{"compound": "a-In-Ga-O (cation ratio In:Ga = 2:1)", "system": "O atom (neighbours Ga at 1.91 Å (which has 4 O), Ga at 1.98 Å (5 O), In at 2.28 Å (6 O), In at 2.32 Å (6 O)), defect-free, quenched sample 7, 1 eV broadening, energy scale calibrated to ZnO's measured peak", "method": "LAK with a full core hole on r2SCAN geometries", "remark": "not checked against measurements; a learned potential made the glass", "peak cross-section of the O K-edge absorption (1st of 2 peaks) [Mb]": 1.39, "peak cross-section of the O K-edge absorption (2nd of 2 peaks) [Mb]": 0.74}
{"compound": "a-In-Zn-O (cation ratio In:Zn = 1:1)", "system": "mean spectrum of 8 random O atoms, defect-free, quenched sample 6, 1 eV broadening, energy scale calibrated to ZnO's measured peak", "method": "r2SCAN with a full core hole", "remark": "not checked against measurements; a learned potential made the glass", "peak cross-section of the O K-edge absorption (the only peak) [Mb]": 1.04}
{"compound": "low-density amorphous InGaZnO₄ (5.24 g/cm³)", "system": "O atom (neighbours Ga at 1.92 Å (which has 3 O), Zn at 1.93 Å (3 O), Zn at 1.94 Å (4 O), Zn at 2.08 Å (4 O); 2.83 Å from the defect) at an O vacancy (charge 0; the missing O was bonded to 2 Ga and 1 Zn; nearest metals Ga at 1.5 Å, Ga at 1.6 Å, Zn at 1.9 Å, Zn at 3.1 Å and Ga at 3.7 Å), 1 eV broadening, energy scale calibrated to ZnO's measured peak", "method": "r2SCAN with a full core hole", "remark": "not checked against measurements; a learned potential made the glass", "peak cross-section of the O K-edge absorption (1st of 4 peaks) [Mb]": 1.18, "peak cross-section of the O K-edge absorption (2nd of 4 peaks) [Mb]": 0.84, "peak cross-section of the O K-edge absorption (3rd of 4 peaks) [Mb]": 0.62, "peak cross-section of the O K-edge absorption (4th of 4 peaks) [Mb]": 0.47}
{"compound": "a-In-Zn-O (cation ratio In:Zn = 1:5)", "system": "O atom (neighbours Zn at 1.98 Å (which has 4 O), Zn at 1.98 Å (5 O), Zn at 2.10 Å (4 O), In at 2.22 Å (5 O)), defect-free, quenched sample 1, 1 eV broadening, energy scale calibrated to ZnO's measured peak", "method": "r2SCAN with half a core hole", "remark": "not checked against measurements; a learned potential made the glass", "peak cross-section of the O K-edge absorption (1st of 3 peaks) [Mb]": 1.25, "peak cross-section of the O K-edge absorption (2nd of 3 peaks) [Mb]": 0.62, "peak cross-section of the O K-edge absorption (3rd of 3 peaks) [Mb]": 0.66}
{"compound": "a-In-Ga-O (cation ratio In:Ga = 1:2)", "system": "O atom (neighbours Ga at 1.84 Å (which has 5 O), Ga at 1.93 Å (5 O), Ga at 2.07 Å (5 O)), defect-free, quenched sample 1, 1 eV broadening, energy scale calibrated to ZnO's measured peak", "method": "r2SCAN with half a core hole", "remark": "not checked against measurements; a learned potential made the glass", "peak cross-section of the O K-edge absorption (1st of 2 peaks) [Mb]": 1.19, "peak cross-section of the O K-edge absorption (2nd of 2 peaks) [Mb]": 0.49}
{"compound": "a-In-Zn-O (cation ratio In:Zn = 2:1)", "system": "O atom (neighbours Zn at 2.03 Å (which has 4 O), In at 2.14 Å (5 O), In at 2.25 Å (6 O), In at 2.29 Å (6 O); 2.67 Å from the defect) at an O vacancy (charge 0; the missing O was bonded to 3 In and 1 Zn; nearest metals In at 1.7 Å, In at 2.2 Å, Zn at 2.3 Å, In at 2.7 Å and Zn at 3.4 Å), 1 eV broadening, energy scale calibrated to ZnO's measured peak", "method": "r2SCAN with a full core hole", "remark": "not checked against measurements; a learned potential made the glass; it may ionize in a larger cell", "peak cross-section of the O K-edge absorption (1st of 2 peaks) [Mb]": 1.01, "peak cross-section of the O K-edge absorption (2nd of 2 peaks) [Mb]": 0.72}
{"compound": "a-Ga-Zn-O (cation ratio Ga:Zn = 1:5)", "system": "O atom (neighbours Ga at 1.84 Å (which has 4 O), Zn at 1.90 Å (4 O), Zn at 1.98 Å (4 O)), defect-free, quenched sample 2, 1 eV broadening, energy scale calibrated to ZnO's measured peak", "method": "LAK with a full core hole on r2SCAN geometries", "remark": "not checked against measurements; a learned potential made the glass", "peak cross-section of the O K-edge absorption (1st of 3 peaks) [Mb]": 0.82, "peak cross-section of the O K-edge absorption (2nd of 3 peaks) [Mb]": 1.04, "peak cross-section of the O K-edge absorption (3rd of 3 peaks) [Mb]": 0.62}
{"compound": "a-Ga-Zn-O (cation ratio Ga:Zn = 1:1)", "system": "O atom (neighbours Ga at 1.83 Å (which has 4 O), Ga at 1.87 Å (4 O), Ga at 2.18 Å (6 O); 2.01 Å from the defect) at an O vacancy (charge +2; the missing O was bonded to 2 Ga and 1 Zn; nearest metals Zn at 1.6 Å, Ga at 2.2 Å, Ga at 2.6 Å, Zn at 3.2 Å and Ga at 3.3 Å), 1 eV broadening, energy scale calibrated to ZnO's measured peak", "method": "LAK with a full core hole on r2SCAN geometries", "remark": "not checked against measurements; a learned potential made the glass; includes a lasting rearrangement of the glass", "peak cross-section of the O K-edge absorption (1st of 2 peaks) [Mb]": 0.92, "peak cross-section of the O K-edge absorption (2nd of 2 peaks) [Mb]": 0.94}